DFT (r2SCAN) predicts that Mo2C (P-31m) has a density of states within about 0.4 eV of the Fermi energy of 0.660 states/eV per atom.

DFT (PBEsol) predicts that Cr2Cu2SbS6 (C2/m, #12) has a mean atomic volume of 20.7 Å3/atom.

GAM predicts that Pb substituting for In (site 1 of 2) in In4GaAl3Sb8 (R3m) (1 in 8) (remark: doubtful: it includes the strain energy of another functional's geometry) has a substitutional energy of 0.72 eV.

HISS+SOC gives YAuO (100) (P4/nmm, #129) (3.8 Å film) an electron affinity of 3.25 eV.